SnGeSi [Imma, no. 74], (010)-oriented surface, 4.2 Å film with H-terminated surfaces / r²SCAN / ionization energy 4.31 eV
CaAg₂Ga [R3̄m, no. 166] / MGGAC / density of states within about 0.2 eV of the Fermi level 0.373 states/eV per atom / mean Fermi velocity 8.325 10⁵ m/s
BaCrO₄ (barium chromate) [Cmcm, no. 63], (001)-oriented surface, 15.9 Å thick film / HSE / electron affinity 3.94 eV
Ag₇Cu₂ [C2/m, no. 12], Cu_Ag× (site 2 of 4), 36-atom supercell / r²SCAN / density of states within about 0.4 eV of the Fermi level 0.272 states/eV per atom